First-principles data

alpha-Al2O3 (R-3c), Sc on Al's site, charge -1, spin 1/2, about C1 symmetry, nucleus: Al with 6 O at 1.84 to 2.00 Å, 2.84 Å from the atom with the most spin, mean of 2 alike by r²SCAN on HSE06 geometries => aluminum-27 nuclear quadrupole coupling eQV_zz/h 2.23 MHz, Voronoi atomic spin population ρ 0.004 electrons
AlN, Be-Mg pair (Be_Al–Mg_Al), charge -1, spin 1/2, about Cs symmetry, nucleus: Al with 4 N at 1.87 to 1.92 Å, 2.79 Å from the atom with the most spin by HSE (remark: the sign means little, as η is near 1) => aluminum-27 nuclear quadrupole coupling eQV_zz/h 3.78 MHz, ηQ 0.95